low-density a-InGaZnO4 (5.53 g/cm³) with interstitial H, 168-atom supercell, sample 2
functional: HSE06 + transition-state theory with r2SCAN prefactors
remark: a learned potential made the glass; the activation energy is too high, to judge by measurements
log10 of the defect's diffusivity in cm²/s (charge +1, at 100 °C): -19.5
log10 of the defect's diffusivity in cm²/s (charge +1, at 200 °C): -15.6
log10 of the defect's diffusivity in cm²/s (charge +1, at 300 °C): -13.1
log10 of the defect's diffusivity in cm²/s (charge +1, at 400 °C): -11.3

interstitial H in amorphous In-Ga-Zn oxide (In:Ga:Zn = 4:1:1), 174-atom sample no. 4
functional: HISS + transition-state theory with r2SCAN prefactors
remark: a learned potential made the glass; the activation energy is too high, to judge by measurements
log10 of the defect's diffusivity in cm²/s (charge +1, at 100 °C): -21.0
log10 of the defect's diffusivity in cm²/s (charge +1, at 200 °C): -16.7
log10 of the defect's diffusivity in cm²/s (charge +1, at 300 °C): -13.9
log10 of the defect's diffusivity in cm²/s (charge +1, at 400 °C): -11.9

hydrogen interstitial (H_i) in amorphous In-Ga oxide with In:Ga = 2:1, 180-atom supercell, sample 3
functional: HSE06 (relaxed in HSE06) + transition-state theory with r2SCAN prefactors
remark: a learned potential made the glass; the activation energy is too high, to judge by measurements
log10 of the defect's diffusivity in cm²/s (charge +1, at 100 °C): -20.5
log10 of the defect's diffusivity in cm²/s (charge +1, at 200 °C): -16.4
log10 of the defect's diffusivity in cm²/s (charge +1, at 300 °C): -13.7
log10 of the defect's diffusivity in cm²/s (charge +1, at 400 °C): -11.8

oxygen vacancy in 1:3:2 amorphous In-Ga-Zn oxide (In:Ga:Zn cation ratio), 168-atom supercell, sample 3
functional: HSE06 (relaxed in HSE06) + transition-state theory with r2SCAN prefactors
remark: a learned potential made the glass; not checked against measurements
log10 of the defect's diffusivity in cm²/s (charge +2, at 100 °C): -19.6
log10 of the defect's diffusivity in cm²/s (charge +2, at 200 °C): -15.8
log10 of the defect's diffusivity in cm²/s (charge +2, at 300 °C): -13.4
log10 of the defect's diffusivity in cm²/s (charge +2, at 400 °C): -11.8